formula  space group  theory  calculated E_gap [eV]
monoclinic C4H6N6O5  P2_1  HSE  3.35
monoclinic LiTlNpCl5  C2/c  HSE  3.79
monoclinic CuZnP2O7  C2  HSE  3.96
monoclinic Cd2Ge2AsP3  C2  GW (G0W0@r2SCAN)  1.33
Mn2I3Cl  C2/m  HSE  3.44
Na2CeNpS4  P2/m  HSE  2.09
trigonal SrI2·6H2O  P321  HSE  4.49
orthorhombic Tl2AgBaBr5  Cmc2_1  r2SCAN+rVV10  2.94
tetragonal PbZr2O2  I4/mmm  HSE  0.00
rhombohedral K3Pu3SnSe8  R-3m  HSE  0.10
monoclinic C8H14K2O12  P2_1/c  HSE  6.16
monoclinic NiIrGa  Cm  r²SCAN  0.00